First-principles data

Within PBE+rVV10L, a sheet of CdZnCl2Br2 (space group Cm) (2 layers) is found to have an ionization potential of 7.18 eV. Within PBE+D3(BJ), an isolated sheet of berndtite (stannic sulfide) (space group P-3m1) (4-layer) is found to have an electron affinity of 5.23 eV. In experiments on SnS2 (P-3m1), the electron affinity is 4.16 eV (single crystal, 300 K, slight surface contamination, possible band bending, XPS and IPES). The (110) surface plane of orthorhombic ytterbium(II) hydride (YbH2) (space group Pnma) (4.4 Å slab) was studied in PBEsol (remark: 4f levels left out), where its electron affinity equals 1.46 eV. Within BLYP, the (010) surface plane of M-yttrium orthotantalate (space group C2/c) (16.6 Å slab) is found to have an electron affinity of 3.20 eV. rhombohedral Ti2CrWC4 (space group R-3m) was studied in PBEsol, where its volume equals 9.5 Å³ per atom. Within LDA, the (10-11) surface plane of α-zirconium (12.1 Å slab) is found to have a work function of 4.30 eV. In the lab, Zr (α, P63/mmc) shows a work function of 4.05 eV. Within LDA, C2/c clinoferrosilite (iron(II) metasilicate) is found to have a largest spin moment on one atom of 3.688 μB. Within rev-vdW-DF2, Hf at the Sn position (Hf_Sn) in CdI2-type stannic selenide (-1% biaxial strain in the (0001) plane, 1/9 doping) is found to have a lattice constant a of 3.803 Å, a lattice constant c of 6.173 Å, a mean distance from the doped site to its 6 nearest neighbours of 2.692 Å and a change in volume per atom of 0.238 %. A neutral N monovacancy (V_N) (next to 4 Sc and 2 Y) in orthorhombic YScN2 (space group Pmmn) (32-site supercell, all Δμ = 0 relative to the elemental phases) was studied in MACE-MPA-0 (machine-learned potential), where its formation energy equals 2.97 eV. The (0001) surface plane of α-quartz silicon(IV) oxide (5.5 Å slab) was studied in PBEsol, where its mean distance to the nearest neighbour equals 1.578 Å, its distance between the film's outermost nuclei equals 4.476 Å and its shortest distance between two atoms equals 1.525 Å. Within PET-MAD-S 1.6 (machine-learned potential), orthorhombic Cd3ZnS2Te2 (space group Cmm2) is found to have an elastic Debye temperature of 199.8 K. Within PBEsol, the (11-20) surface plane of trigonal Ge3Si (space group P3m1) (11.8 Å slab, dangling bonds saturated with H) is found to have an electron affinity of 3.53 eV.